Simulation summary

Se (C2/m) | hybrid DFT (HSE06) | computed band-gap energy: 0.84 eV; vs expt.: Se (hexagonal, P3121): band gap = 1.74 eV (300 K, direct)
La<sub>5</sub>ZnAl<sub>4</sub> (P4/mmm, tetragonal) | DFT (r2SCAN) | Al 3p electron count per atom (filled states): 1.9 | occupied Al 3p band center relative to the Fermi level: -1.40 eV
La<sub>4</sub>Fe (Fdd2, orthorhombic) | DFT (r2SCAN) | shortest La–Fe bond length: 2.30 angstrom
CaTm<sub>2</sub>S<sub>4</sub> (Pnma, orthorhombic) | DFT (r2SCAN) | elastic constant C<sub>11</sub>: 116 GPa | elastic constant C<sub>12</sub>: 41.3 GPa | elastic constant C<sub>13</sub>: 52.5 GPa | elastic constant C<sub>22</sub>: 153 GPa | elastic constant C<sub>23</sub>: 34.4 GPa | elastic constant C<sub>33</sub>: 115 GPa